## amorphous SiO2 surface with an OH density of 4.1 nm⁻², Mo(CO)6 adsorbed on a full inhibitor layer of butyltrihydroxysilane (bound by Si(nBu)(OH)3 + H* → SiC4H11O2* + H2O; 2.8 per nm²), less one molecule per cell,, lateral cell area 1.45 nm², under 10 Pa of gas
transition-state theory on HSE06-D3(BJ)//r2SCAN+rVV10 results
remark: not checked against measurements; one patch of a glass that a learned potential made; the slab has a lower form; with estimated vibrations
log10 of the equilibrium fractional coverage by the intact molecule at 250 °C, ignoring reactions: -5.2

## amorphous HfO2 surface with an OH density of 6.7 nm⁻², (cyclopentadienyl)tris(dimethylamido)hafnium adsorbed on a full inhibitor layer of butanethiol (bound by BuSH + OH* → C4H9S* + H2O; 3.3 per nm²), lateral cell area 1.19 nm², under 10 Pa of gas
transition-state theory on optB88-vdW//r2SCAN+rVV10 results
remark: not checked against measurements; one patch of a glass that a learned potential made; with estimated vibrations
log10 of the equilibrium fractional coverage by the intact molecule at 250 °C, ignoring reactions: -5.7

## bare copper(100), MoF6 adsorbed, lateral cell area 1.01 nm², under 10 Pa of gas
transition-state theory on r2SCAN+rVV10 results
log10 of the equilibrium fractional coverage by the intact molecule at 250 °C, ignoring reactions: 0.0

## bare tungsten(110), methoxo(methyl)bis(methylcyclopentadienyl)hafnium adsorbed on a full inhibitor layer of acetylacetone (enol) (bound by Hacac → C5H7O2* + ½ H2; 2.7 per nm²), lateral cell area 1.48 nm², under 10 Pa of gas
transition-state theory on r2SCAN+rVV10 results
remark: not checked against measurements; with estimated vibrations
log10 of the equilibrium fractional coverage by the intact molecule at 250 °C, ignoring reactions: -7.8

## bare ruthenium(0001), HfCl4 adsorbed on a full inhibitor layer of pyridine (bound by pyridine → pyridine*; 2.5 per nm²), less one molecule per cell,, lateral cell area 1.57 nm², under 10 Pa of gas
transition-state theory on optB88-vdW//r2SCAN+rVV10 results
remark: not checked against measurements; with estimated vibrations
log10 of the equilibrium fractional coverage by the intact molecule at 250 °C, ignoring reactions: 0.0

## amorphous Si3N4 functionalized with fluorine at 4.3 atoms/nm² and NH at 4.3 groups/nm², tetrakis(dimethylamido)hafnium adsorbed, lateral cell area 1.16 nm², under 10 Pa of gas
transition-state theory on rev-vdW-DF2//r2SCAN+rVV10 results
remark: not checked against measurements; one patch of a glass that a learned potential made; the slab has a lower form
log10 of the equilibrium fractional coverage by the intact molecule at 250 °C, ignoring reactions: -7.9

## amorphous Al2O3 surface with an OH density of 7.2 nm⁻², MoO2Cl2 adsorbed on a full inhibitor layer of tris(dimethylamino)(methyl)silane (bound by SiMe(NMe2)3 + H* → SiC5H15N2* + C2H7N; 1.8 per nm²), lateral cell area 1.11 nm², under 10 Pa of gas
transition-state theory on rev-vdW-DF2//r2SCAN+rVV10 results
remark: not checked against measurements; one patch of a glass that a learned potential made; the slab has a lower form; with estimated vibrations
log10 of the equilibrium fractional coverage by the intact molecule at 400 °C, ignoring reactions: -6.5

## bare TiN(100) surface, tricarbonyl(trimethylenemethane)ruthenium adsorbed on a full inhibitor layer of ethanol (bound by EtOH → C2H5O* + ½ H2; 6.7 per nm²), lateral cell area 1.78 nm², under 10 Pa of gas
transition-state theory on r2SCAN+rVV10 results
remark: not checked against measurements; its electronic state is in doubt; with estimated vibrations
log10 of the equilibrium fractional coverage by the intact molecule at 250 °C, ignoring reactions: -10.5

## Si(100)-2×1:H, with a single H on every dimer atom, bis(2,4-dimethylpentadienyl)ruthenium adsorbed, lateral cell area 1.18 nm², under 10 Pa of gas
transition-state theory on optB88-vdW//r2SCAN+rVV10 results
remark: not checked against measurements; crowded by its periodic images
log10 of the equilibrium fractional coverage by the intact molecule at 250 °C, ignoring reactions: -6.6

## bare Mo(110), bis(tert-butylimido)bis(dimethylamido)molybdenum adsorbed on a full inhibitor layer of pyridine (bound by pyridine → C5H4N* + ½ H2; 4.6 per nm²), 1.54 nm² cell, gas at 10 Pa
transition-state theory on rev-vdW-DF2//r2SCAN+rVV10 results
remark: not checked against measurements; with estimated vibrations
log10 of the equilibrium fractional coverage by the intact molecule at 250 °C, ignoring reactions: -10.4

## amorphous WO3 with an OH density of 4.1 nm⁻², as a model of native W oxide, bis(acetylacetonato)dicarbonylruthenium adsorbed, lateral cell area 1.46 nm², under 10 Pa of gas
transition-state theory on r2SCAN+rVV10 results
remark: not checked against measurements; one patch of a glass that a learned potential made
log10 of the equilibrium fractional coverage by the intact molecule at 250 °C, ignoring reactions: -5.0